A surface Mo atom (bonded to O and 10 Mo, and to C of the adsorbate; 1.0 Å below the adsorbate-free surface's top heavy atom; one of 2 alike) beside reacted Mo(CO)6 (split into C5MoO5 (on Mo and O) and CO (on Mo)) on Mo(110)-(2×1) with 0.5 ML of O in threefold hollow sites (coverage 0.89 per nm²) was studied in RPBE ΔSCF on r2SCAN+rVV10 geometries (remark: its lab check passed, but had no case like this; other products may be lower), where its Mo 3d5/2 core-electron binding energy (CEBE) from EF on a scale anchored to one measured line equals 228.02 eV and its Mo 3d5/2 binding energy shift relative to the substrate peak equals 0.12 eV.